Calculated properties

According to hybrid DFT (HSE06), the (0001) surface plane of Nb₄VSn₂ (R3̄m, #166) (13.1-Å-thick slab) has a calculated band gap of 0.00 eV.
At the r2SCAN+rVV10 level, Ni₆In₂N (P4/mmm, #123) shows a density of states within about 0.4 eV of the Fermi level of 0.709 states/eV per atom.
According to DFT (PBEsol), the (001) surface plane of CsBr₃ (Pnma, #62) (14.3-Å-thick slab) has a surface energy of 0.09 J/m².
At the PET-OMat-S (machine-learned potential) level, CoPt₂Cu (R3̄m, #166) shows an elastic constant C44 of 62.69 GPa, a Poisson's ratio (Hill average) of 0.318, a longitudinal speed of sound in a polycrystal of 4.445 km/s, a transverse speed of sound in a polycrystal of 2.299 km/s and an elastic Debye temperature of 319.7 K.